First-principles data

compound, symmetry, case, theory, remark, result
cubic ruthenium monosilicide, "Pm3̄m, #221", Si vacancy, LAK + defect scattering theory, not checked against measurements; may not be converged with the cell's size, dρ_0/dc (c → 0) 9.03 μΩ cm per at.%
tetragonal dizirconium silicide, "I4/mcm, #140", Zr self-interstitial, RPBE + defect scattering theory, not checked against measurements, orientationally averaged specific residual resistivity (dilute limit) 54.7 μΩ cm per at.%
cubic iridium, "Fm3̄m, #225", off-center substitutional O at the Ir site, r²SCAN + defect scattering theory, -, dρ_0/dc (c → 0) 5.18 μΩ cm per at.%
orthorhombic titanium disilicide, "Fddd, #70", "Rh-on-Ti substitution, a < b < c axis setting", LAK + defect scattering theory, not checked against measurements, orientationally averaged specific residual resistivity (dilute limit) 33.7 μΩ cm per at.%